First-principles data

| compound | symmetry | system | theory | result |
|---|---|---|---|---|
| Ca5As3 | P63/mcm | - | r2SCAN, for the best-conducting or the mean polarisation | threshold energy for interband transitions to give ε″ = 1 (most conductive or averaged polarisation) 0.97 eV |
| Ba6O5 | P4/mmm | - | r2SCAN, for the best-conducting or the mean polarisation | threshold energy for interband transitions to give ε″ = 1 (most conductive or averaged polarisation) 0.90 eV; lowest plasmon excitation energy (polarization-averaged or polarized along the best-conducting direction) 0.92 eV |
| TaS2 | P63mc | - | r2SCAN, for the best-conducting or the mean polarisation | threshold energy for interband transitions to give ε″ = 1 (most conductive or averaged polarisation) 1.92 eV; lowest plasmon excitation energy (polarization-averaged or polarized along the best-conducting direction) 1.14 eV |
| Rb3O | P63/mcm | - | r2SCAN, for the best-conducting or the mean polarisation | threshold energy for interband transitions to give ε″ = 1 (most conductive or averaged polarisation) 1.48 eV; lowest plasmon excitation energy (polarization-averaged or polarized along the best-conducting direction) 1.32 eV |
| CdI2-type ZrTe2 | - | wavelength: 705, thickness: 10 | r2SCAN+D4, for the best-conducting or the mean polarisation | threshold energy for interband transitions to give ε″ = 1 (most conductive or averaged polarisation) 0.65 eV |
| Hf3LiN4 | Pm-3m | - | r2SCAN, for the best-conducting or the mean polarisation | threshold energy for interband transitions to give ε″ = 1 (most conductive or averaged polarisation) 2.62 eV; lowest plasmon excitation energy (polarization-averaged or polarized along the best-conducting direction) 1.86 eV |
| HfSBr | R3m | - | r2SCAN+rVV10, for the best-conducting or the mean polarisation | threshold energy for interband transitions to give ε″ = 1 (most conductive or averaged polarisation) 1.72 eV; lowest plasmon excitation energy (polarization-averaged or polarized along the best-conducting direction) 0.69 eV |
| RuB | P-6m2 | - | r2SCAN, for the best-conducting or the mean polarisation | threshold energy for interband transitions to give ε″ = 1 (most conductive or averaged polarisation) 0.68 eV |
| GaY2SiI2 | P3m1 | - | r2SCAN, for the best-conducting or the mean polarisation | threshold energy for interband transitions to give ε″ = 1 (most conductive or averaged polarisation) 0.49 eV |
| In8CuO8 | Fm-3m | - | r2SCAN, for the best-conducting or the mean polarisation | threshold energy for interband transitions to give ε″ = 1 (most conductive or averaged polarisation) 0.43 eV |
| Hg2TeF5 | Cm | - | r2SCAN, for the best-conducting or the mean polarisation | threshold energy for interband transitions to give ε″ = 1 (most conductive or averaged polarisation) 5.34 eV; lowest plasmon excitation energy (polarization-averaged or polarized along the best-conducting direction) 3.25 eV |
| K3BaBi4O12 | Im-3m | - | r2SCAN+rVV10, for the best-conducting or the mean polarisation | threshold energy for interband transitions to give ε″ = 1 (most conductive or averaged polarisation) 1.31 eV; lowest plasmon excitation energy (polarization-averaged or polarized along the best-conducting direction) 1.22 eV |
| pyrochlore V2Y2O7 | - | - | r2SCAN, for the best-conducting or the mean polarisation | threshold energy for interband transitions to give ε″ = 1 (most conductive or averaged polarisation) 0.45 eV |
| Sc3Y2O7 | C2/m | - | r2SCAN, for the best-conducting or the mean polarisation | threshold energy for interband transitions to give ε″ = 1 (most conductive or averaged polarisation) 5.66 eV; lowest plasmon excitation energy (polarization-averaged or polarized along the best-conducting direction) 1.78 eV |
| Ga3In2O7 | P63/mmc | - | r2SCAN, for the best-conducting or the mean polarisation | threshold energy for interband transitions to give ε″ = 1 (most conductive or averaged polarisation) 5.26 eV; lowest plasmon excitation energy (polarization-averaged or polarized along the best-conducting direction) 1.89 eV |
| Mg5SiO4 | R-3m | - | r2SCAN, for the best-conducting or the mean polarisation | threshold energy for interband transitions to give ε″ = 1 (most conductive or averaged polarisation) 1.23 eV; lowest plasmon excitation energy (polarization-averaged or polarized along the best-conducting direction) 2.85 eV |
| NdSr3Ge4O12 | P4/mmm | - | r2SCAN+rVV10, for the best-conducting or the mean polarisation | threshold energy for interband transitions to give ε″ = 1 (most conductive or averaged polarisation) 5.70 eV; lowest plasmon excitation energy (polarization-averaged or polarized along the best-conducting direction) 1.68 eV |